According to vdW-DF3-opt1, BaTa2Se3S3 (space group Cm, No. 8) (remark: doubtful: it includes the strain energy of another functional's geometry) has a mixing energy relative to BaTa2S6 and BaTa2Se6 in the C2/m structure of -15.66 meV atom⁻¹.

According to optB88-vdW, BaTa2Se2S4 (space group Cm, No. 8) (remark: doubtful: it includes the strain energy of another functional's geometry) has a mixing energy relative to BaTa2S6 and BaTa2Se6 in the C2/m structure of -15.71 meV atom⁻¹.